Calculated properties

r2SCAN+rVV10 gives Si(111)/Ge(111) a work of separation of 3.20 J/m², a shortest distance across of 2.40 Å and an interface dipole of -0.35 eV.

DFT (r2SCAN) predicts that a CoSn$_{2}$ contact on H-terminated diamond(001) has an interface energy of 0.52 J/m².

DFT (r2SCAN) gives a Sb contact on InAlP$_{2}$(001) an interface energy of 0.63 J/m².

dielectric-dependent PBE0 gives amorphous Si1O1.45N0.36 on InAs (remark: a learned potential made the glass; this method failed its lab check) a computed insulator gap of 7.398 eV.